Computed values

a-SiO2 with a surface OH coverage of 4.1 per nm², reaction O-[C3H9Si]* + ZnEt2 → O-ZnEt* + [C3H9Si]Et (ZnEt2 = diethylzinc) at a full inhibitor layer of (dimethylamino)trimethylsilane (bound by SiMe3(NMe2) + H* → SiC3H9* + C2H7N; 2.8 per nm²), 1.45 nm² cell | rev-vdW-DF2//r2SCAN+rVV10 (remark: not checked against measurements; one patch of a glass that a learned potential made; the slab has a lower form) | saddle-point energy relative to the isolated reactants: 1.68 eV | barrier height measured from the adsorbed state: 2.14 eV | adsorbed-product state energy with respect to the isolated reactants: -0.32 eV | reaction energy from the separated reactants to the separated products: 0.15 eV
pristine Ru(0001), reaction Hf(NMe2)4 → Hf(NMe2)3* + NMe2* (Hf(NMe2)4 = tetrakis(dimethylamido)hafnium) at a full inhibitor layer of N,N-dimethylaniline (bound by PhNMe2 → C8H10N* + ½ H2; 1.9 per nm²), 1.57 nm² cell | rev-vdW-DF2//r2SCAN+rVV10 (remark: not checked against measurements; from a constrained structure, not a true saddle; the inhibitors move aside, over an unknown barrier) | saddle-point energy relative to the isolated reactants: 1.53 eV | barrier height measured from the adsorbed state: 2.30 eV | shift of the transition-state energy by the inhibitor, inhibited less uninhibited surface, each at its best site: 4.09 eV
amorphous Si3N4 with 4.3 NH2 and 4.3 NH per 100 Å² of surface, reaction N-H* + MoO2Cl2 → N-MoO2Cl* + HCl at a full inhibitor layer of acetic acid (bound by AcOH + NH2* → C2H3O2* + NH3; 4.3 per nm²), 1.16 nm² cell | r2SCAN+rVV10 (remark: not checked against measurements; its edge-sharing tetrahedra may be unusually reactive; one patch of a glass that a learned potential made; the slab has a lower form) | saddle-point energy relative to the isolated reactants: 0.46 eV | barrier height measured from the adsorbed state: 1.47 eV | adsorbed-product state energy with respect to the isolated reactants: -0.25 eV | reaction energy from the separated reactants to the separated products: 0.12 eV